When a self-localized hole in MgPSeS₂ (space group C2/m) is calculated with r²SCAN+rVV10 (remark: no self-trapped carrier was found), the polaron stabilization energy is 0.00 eV. We ran DFT (r2SCAN) on a random substitutional alloy of YMo₀.₂₅Mn₀.₇₅B₄ (space group Pbam) and found that its average magnitude of the local Mn spin moment (atomic spheres) is 2.20 μB. When a Ni interstitial defect (Niᵢ) in 2H-WSe₂ (space group P6₃/mmc) is calculated with r²SCAN+rVV10 with HSE06 band edges (remark: further charges may be stable), the trap level Et − Ev (+1/0) is 0.16 eV and the trap depth Ec − Et (+1/0) is 1.34 eV. When a self-localized hole in ordered TiPtSn₀.₅Si₀.₅ (space group Pm) is calculated with DFT (r2SCAN) (remark: no self-trapped carrier was found), the polaron stabilization energy is 0.00 eV. When a Ga vacancy (VGa) in Cu₃GaAl₂Se₆ (space group C2) (in the growth regime where the defect forms most readily) is calculated with r²SCAN with HSE06 band edges (remark: further charges may be stable), the defect formation energy of the -2 charge state for EF at the valence band edge is 3.52 eV and the defect formation energy of the -3 charge state for EF at the valence band edge is 4.38 eV. When P on S's site in NaErS2 (space group R-3m) is calculated with r²SCAN with HSE06 band edges, the zero-phonon energy for electron capture at a centre of charge 0 is 2.01 eV, the Franck–Condon relaxation energy on electron trapping by the 0 charge state is 0.53 eV, the mean energy of the phonons coupled to electron capture by a center of charge 0 is 25 meV, the lower limit on the Huang–Rhys factor for electron capture by a center of charge 0 is 20.9, the classical activation energy for non-radiative electron capture by a centre of charge 0 is 1.04 eV and the emission peak energy for radiative electron capture in charge state 0 is 1.48 eV. When substitutional F on the O site (FO) in beta-HfMo₂O₈ (space group C2/c) (Wyckoff position 8f (0.09, 0.11, 0.58)) is calculated with r²SCAN with HSE06 band edges (remark: further charges may be stable), the trap level Et − Ev (+1/0) is 3.45 eV and the trap depth Ec − Et (+1/0) is 0.93 eV. We ran r²SCAN+rVV10 with HSE06 band edges on substitutional Sc on the Zr site (ScZr) in 1T-ZrSe₂ (space group P3̄m1) (in the growth regime where the defect forms most readily) and found that its energy of defect formation with the Fermi level at the gap centre is 0.24 eV. When the (201) face of mawbyite (PbFe₂(AsO₄)₂(OH)₂) (O termination above 2 O) is calculated with r²SCAN+U, the energy of the lowest unoccupied surface state below the CBM is 0.33 eV and the azimuthally averaged tensile surface stress is 1.2 N/m. We ran DFT (r2SCAN) on a self-localized hole in MgSnN₂ (space group Pna2₁) (remark: no self-trapped carrier was found) and found that its polaron stabilization energy is 0.00 eV. When a neutral Ge vacancy (VGe) in Hf₂CuGe (space group P2₁/m) (Ge-rich chemical potentials) is calculated with DFT (r2SCAN), the formation energy without structural relaxation is 3.58 eV and the total magnetic moment change ΔM is 0.0 μB. We ran PBE0 on a Ga–Y defect pair (GaHf–YZr) in ordered Hf₀.₅Zr₀.₅O₂ (space group Pc) (ordered alloy) (remark: the host may rearrange around Ga_Hf–Y_Zr(+1)) and found that its trap level Et − Ev (+1/0) is 0.88 eV. When CoMoSeO₆ (space group P2₁2₁2) is calculated with hybrid DFT (HSE06), the computed Eg (1L) is 3.93 eV. When La₂MgCu₂ (space group P4/mbm) is calculated with DFT (r2SCAN), the closest Cu–Cu contact distance is 2.67 Å, the shortest La–Cu distance is 3.05 Å and the shortest Mg–Cu distance is 3.19 Å. When Ba₆Pd₂Ga (space group Fmmm) is calculated with r²SCAN+rVV10, the net magnetization is 0.00 Bohr magnetons per atom. We ran r²SCAN with HSE06 band edges on substitutional F on the O site (FO) in double perovskite Ba₂InNbO₆ (in the growth regime where the defect forms most readily) (remark: further charges may be stable) and found that its defect formation energy of the +1 charge state for EF at the valence band edge is -2.50 eV and its defect formation energy of the 0 charge state for EF at the valence band edge is 1.66 eV.